When a freestanding (110)-oriented monoclinic HfO$_2$ (P21/c) thin film with a thickness of 8 cation layers (biaxial strain ε = +3%, bare surfaces) is calculated with r²SCAN on r²SCAN+rVV10 geometries (remark: not checked against measurements), the surface energy (mean of both faces, relative to the equally strained crystal) is 1.56 J/m², the energy relative to the bulk monoclinic (P21/c) phase without strain is 544.9 meV per cation, the energy of the equally strained crystal that it was cut from relative to the bulk monoclinic (P21/c) phase without strain is 54.2 meV per cation and the magnitude of the difference between its faces' vacuum levels is 0.00 eV.
We ran HSE06 on r²SCAN+rVV10 geometries on a free-standing (100) film of 6 cation layers cut from polar orthorhombic (Pca21) Hf0.5Zr0.5O2 (polar axis c, Hf and Zr in alternate planes, with 1 H2O taken up on each face per 26 Å² cell) (remark: the same calculation in r2SCAN+rVV10 missed its lab check) and found that its surface energy (mean of both faces, relative to the crystal and free H2O at 0 K) is 0.39 J/m² and its energy change from the bare film (per H2O taken up, negative if favorable) is -1.685 eV.
When a free-standing (100) film of 5 cation layers cut from cubic (Fm-3m) ZrO2 (bare, held to its symmetry) is calculated with LDA on r²SCAN+rVV10 geometries (remark: not checked against measurements; keeps its phase only while its symmetry is held), the surface energy (mean of both faces) is 2.07 J/m², the energy relative to the bulk monoclinic (P21/c) phase is 761.5 meV per cation and the magnitude of the difference between its faces' vacuum levels is 0.00 eV.